First-principles data

Crystal, Case, Functional, Remark, Initial-state Te 3d binding-energy shift with respect to the Te_Si defect with charge +2 [eV]
Si, "nearest-neighbor O_{i}–Te_{Si} pair, charge 0, atom: Te with 4 Si at 2.60 to 2.69 Å and 1 O at 3.05 Å, part of the defect", r2SCAN ΔSCF, "such values missed their lab check, which had only other elements; one k-point can split like atoms by about 0.3 eV", -1.21